| Crystal | Symmetry | Case | Functional | Result |
|---|---|---|---|---|
| TaMn4Ga | F-43m, no. 216 | - | HISS | electronic DOS in a window of about ±0.4 eV centered on the Fermi energy 0.293 states/eV per atom; spin polarization near the Fermi level 19.66 %; maximum spin magnetic moment on a single atom 3.764 μB |
| Y4PtCu3 | Pmm2, no. 25 | - | vdW-DF2 | electronic DOS in a window of about ±0.4 eV centered on the Fermi energy 0.836 states/eV per atom |
| D022 tantalum trialuminide | - | point defect Ir_Ta, 1 in 9 | MS-PBEl | electronic DOS in a window of about ±0.4 eV centered on the Fermi energy 0.234 states/eV per atom |
| Ti4Ni3 | R-3, no. 148 | point defect W_Ti (site 1 of 3), 1 in 16 | HSE12 | electronic DOS in a window of about ±0.4 eV centered on the Fermi energy 0.538 states/eV per atom |
| Ba4ScBi3O12 | Im-3m, no. 229 | - | WC | electronic DOS in a window of about ±0.4 eV centered on the Fermi energy 0.162 states/eV per atom |
| Ta5B2P | Fmmm, no. 69 | - | LDA | electronic DOS in a window of about ±0.4 eV centered on the Fermi energy 0.225 states/eV per atom |
| Pt9ZnSn2 | P4/mmm, no. 123 | point defect Pb_Sn, 1 in 8 | PBEsol | electronic DOS in a window of about ±0.4 eV centered on the Fermi energy 0.533 states/eV per atom |
| SrCaZr2N4 | Imma, no. 74 | - | LDA | electronic DOS in a window of about ±0.4 eV centered on the Fermi energy 0.197 states/eV per atom |
| YPd8Ga4 | C2/m | neutral Y-on-Ga antisite, 26-atom cell | HSE06 | electronic DOS in a window of about ±0.4 eV centered on the Fermi energy 0.301 states/eV per atom |
| Ru2CoNiAl4 | P4/mmm, no. 123 | - | WC | electronic DOS in a window of about ±0.4 eV centered on the Fermi energy 0.311 states/eV per atom |
| Ti6GeSi2 | P31m | Hf substituting for Ti (11-fold site), 1 in 18 | HSE06 | electronic DOS in a window of about ±0.4 eV centered on the Fermi energy 0.437 states/eV per atom |
| BaPdSbO6 | P312 | neutral H interstitial, 27-atom cell | BLYP | electronic DOS in a window of about ±0.4 eV centered on the Fermi energy 0.564 states/eV per atom |